crystal  symmetry  case  functional  computed band gap [eV]
Ti2RhCu  P4/mmm  -  optB86b-vdW  0.0
VHfTaC3  P-3m1  P-3m1 ordering, 0% unlike pairs  DFT (PBE)  0.0